Computed values

Within r²SCAN, tetragonal Pt3IrSr2Sb4 [#115] is found to have a ρλ along the worst axis of 57.0 ×10⁻¹⁶ Ω m².
tetragonal Ga3MgLa4 [#123] was studied in r²SCAN, where its ρλ along the worst axis equals 31.3 ×10⁻¹⁶ Ω m².
tetragonal Co5Zr4Hf [#123] was studied in r²SCAN, where its ρλ along the worst axis equals 16.1 ×10⁻¹⁶ Ω m² and its transport spin polarization P_t equals 53 %.
Within r²SCAN, monoclinic Zn2NiCa8 [#12] is found to have a ρλ along the worst axis of 32.2 ×10⁻¹⁶ Ω m² and a transport spin polarization P_t of -4 %.
Within r²SCAN, tetragonal AgMnSrP [#129] is found to have a ρλ along the worst axis of 66.7 ×10⁻¹⁶ Ω m².
Within r²SCAN, hexagonal Pb2HgMg6 [#189] is found to have a ρλ along the worst axis of 63.3 ×10⁻¹⁶ Ω m².
triclinic MnSi4P4 [#1] was studied in r²SCAN, where its ρλ along the worst axis equals 82.8 ×10⁻¹⁶ Ω m² and its transport spin polarization P_t equals -100 %.
Within r²SCAN+rVV10, La2SbTe [Pmmn] is found to have a ρλ along the worst axis of 24.9 ×10⁻¹⁶ Ω m².